Task: estimate the r2SCAN+rVV10 result for Rb2PtCr2Te4 in Fmmm.
Answer: cell volume per atom 31.5 Å^3/atom

Q: What does r2SCAN+rVV10 give for CuGa2RhS5 in P1?
A: The cell volume per atom is 18.9 Å^3/atom.

Task: estimate the r²SCAN result for ZrSi2N4 in R-3.
Answer: cell volume per atom 12.1 Å^3/atom

Q: What does r²SCAN give for TaV2In in P4/mmm?
A: The cell volume per atom is 16.9 Å^3/atom.